ScGa3Al2N6 in P3m1, no. 156, substitutional germanium impurity at the gallium site (Ge_Ga) (site 1 of 3), 1 in 9 / LDA (remark: doubtful: the moment doesn't fit the electron count, so bands are partly filled on this k-mesh) / total magnetic moment per cell: 0.640 μ_B / max. atomic spin moment m_s: 0.105 μ_B
ZrSn2S6, substitutional antimony impurity at the tin site (Sb_Sn) in a sheet, 1 in 6 / PBEsol (remark: doubtful) / total magnetic moment per cell: 0.007 μ_B / max. atomic spin moment m_s: 0.001 μ_B
Ga2MoO6 in P42/mnm, no. 136, substitutional mercury impurity at the gallium site (Hg_Ga), 1 in 8 / PBE (remark: doubtful) / total magnetic moment per cell: 0.300 μ_B / max. atomic spin moment m_s: 0.037 μ_B
Mg5ZnO6 in Amm2, no. 38, substitutional gold impurity at the magnesium site (Au_Mg) (site 3 of 5), 1 in 20 / PBEsol / total magnetic moment per cell: 1 μ_B / max. atomic spin moment m_s: 0.379 μ_B
alpha-cadmium sulphate, substitutional phosphorus impurity at the oxygen site (P_O) (site 3 of 3), 1 in 16 / LDA / total magnetic moment per cell: 1 μ_B / max. atomic spin moment m_s: 0.897 μ_B
lithium beryllium silicate in C2221, no. 20, substitutional fluorine impurity at the oxygen site (F_O) (site 1 of 2), 12.5% F / PBEsol / total magnetic moment per cell: 1 μ_B / max. atomic spin moment m_s: 0.096 μ_B
Mg2ZnO3 in P21/m, neutral Zn vacancy, 24-atom cell / LDA (remark: doubtful: the moment doesn't fit the electron count, so bands are partly filled on this k-mesh) / total magnetic moment per cell: 1.555 μ_B / max. atomic spin moment m_s: 0.157 μ_B
ScLuAl2O6 in P-3m1, no. 164, substitutional nitrogen impurity at the oxygen site (N_O) (site 1 of 3), 1 in 18 / PBE / total magnetic moment per cell: 1 μ_B / max. atomic spin moment m_s: 0.420 μ_B
titanite-type MnSi2O5, substitutional aluminum impurity at the silicon site (Al_Si) (4-fold site), 1 in 8 / PBEsol / total magnetic moment per cell: 19 μ_B / max. atomic spin moment m_s: 3.889 μ_B
MgGeO3 in P1, neutral Mg vacancy (6-fold site), 30-atom cell / revPBE+D3(BJ) / total magnetic moment per cell: 2 μ_B / max. atomic spin moment m_s: 0.872 μ_B
TiVO3 in R3c, no. 161, substitutional lead impurity at the vanadium site (Pb_V), 25% Pb / WC (remark: not the ground state) / total magnetic moment per cell: 8.987 μ_B / max. atomic spin moment m_s: 1.903 μ_B
BaHfO2S in P4mm, no. 99, neutral vacant hafnium site (Va_Hf), 30-atom cell / PBEsol (remark: doubtful: the moment doesn't fit the electron count, so bands are partly filled on this k-mesh) / total magnetic moment per cell: 3.698 μ_B / max. atomic spin moment m_s: 0.794 μ_B
chromium(II,III) fluoride in C2/c, no. 15, neutral vacant chromium site (Va_Cr) (4-fold site), 28-atom cell / PBEsol / total magnetic moment per cell: 22 μ_B / max. atomic spin moment m_s: 2.883 μ_B
Na5ReO6 in C2/m, no. 12, substitutional magnesium impurity at the sodium site (Mg_Na) (site 1 of 3), 6.67% Mg / PBE (remark: doubtful) / total magnetic moment per cell: 1 μ_B / max. atomic spin moment m_s: 0.286 μ_B
In6Ga2Se5S3 in P3m1, no. 156, substitutional lead impurity at the indium site (Pb_In) (site 4 of 6), 5.56% Pb / LDA (remark: doubtful) / total magnetic moment per cell: 0.246 μ_B / max. atomic spin moment m_s: 0.046 μ_B
Bi2FeAlO6 in R3, Ge substituting for Al, 1 in 4 / WC / total magnetic moment per cell: 19 μ_B / max. atomic spin moment m_s: 3.632 μ_B